r2SCAN, for the best-conducting or the mean polarisation run on C15 V2Zr (space group #227) (remark: above a zero of ε1 at 1.19 eV that is too damped to count) finished: ħω_p of the lowest plasmon (most conductive polarisation or polarisation average) = 9.67 eV
r2SCAN, for the best-conducting or the mean polarisation run on AuNbTi2 (space group #131), wavelength: 633, thickness: 10 finished: ħω_p of the lowest plasmon (most conductive polarisation or polarisation average) = 15.09 eV
r2SCAN, for the best-conducting or the mean polarisation run on BaGe (space group Cmcm) finished: ħω_p of the lowest plasmon (most conductive polarisation or polarisation average) = 9.36 eV
r2SCAN, for the best-conducting or the mean polarisation run on SnInAu2Li4 (space group #122) finished: ħω_p of the lowest plasmon (most conductive polarisation or polarisation average) = 2.70 eV
r2SCAN, for the best-conducting or the mean polarisation run on MoLiO3 (space group #161) finished: ħω_p of the lowest plasmon (most conductive polarisation or polarisation average) = 2.23 eV
r2SCAN, for the best-conducting or the mean polarisation run on Zn8BN (space group #156) finished: ħω_p of the lowest plasmon (most conductive polarisation or polarisation average) = 1.55 eV
r2SCAN, for the best-conducting or the mean polarisation run on Al2RhLi (space group #225) (remark: above a zero of ε1 at 2.32 eV that is too damped to count) finished: ħω_p of the lowest plasmon (most conductive polarisation or polarisation average) = 18.61 eV
r2SCAN, for the best-conducting or the mean polarisation run on Al2PdRu (space group #225) finished: ħω_p of the lowest plasmon (most conductive polarisation or polarisation average) = 20.01 eV